Calculated properties

We ran DFT (r2SCAN) on Hf_{Al} in AlN (charge state +1) and found that its radial distance R of the 3 nearest N atoms from Hf is 2.02 Å, its Hf–N bond-stretching stiffness for each of the 3 N atoms closest to Hf is 16.5 eV/Å², its d(Hf–N) for the 4th nearest N atom is 2.04 Å and its bond-stretching force constant k between Hf and its 4th closest N atom is 13.8 eV/Å².

When Ru(CH₃CH)_ads → Ru_ads + CH₃CH_ads on ruthenium (101̄5) is calculated with rev-vdW-DF2 (remark: this method missed its lab check), the Ea from the adsorbed reactant is 0.73 eV.